Calculations on an O vacancy near the interface of amorphous Al2O3 on amorphous InGa3Zn2O8 (0.3 Å into the amorphous InGa3Zn2O8 from interface 1, at a site bonded to 1 Al + 1 Ga + 1 Zn) with HSE06 (remark: one site in one model; a metastable level; the glass itself may hold the carrier; not converged with the cell's size; this method missed its lab check) yield a thermodynamic transition level ε(+1/0) relative to the valence band maximum of amorphous InGa3Zn2O8 of 2.14 eV, a CTL (+1/0) depth below the a-InGa3Zn2O8 CBM of 0.73 eV, a thermodynamic transition level ε(+1/0) relative to the valence band maximum of amorphous Al2O3 of 1.88 eV and a CTL (+1/0) depth below the a-Al2O3 CBM of 3.56 eV.